Computed values

initially bare Al(110), then modified (added O: 1.1 per nm²), recoil ejection of AlO from the surface, kick along the outward normal to the group AlO as a whole with ligands that it shared with its neighbours, which has 6 Al-Al and 2 O-Al bonds to the surface and whose Al lies 0.43 Å below the highest atom, 0.90 nm² cell at 0 K
functional: r2SCAN
mean length of its Al-Al bonds to the surface before the kick: 2.75 angstrom
mean length of its O-Al bonds to the surface before the kick: 1.86 angstrom
d(Al-O) within the group, prior to the kick: 1.82 angstrom
sum of Bader charges over the group's atoms prior to recoil: -1.16 e
initial Bader charge of the Al recoil atom: 0.61 e
average QTAIM charge of the Al atoms directly bonded to it before the impulse: 0.21 e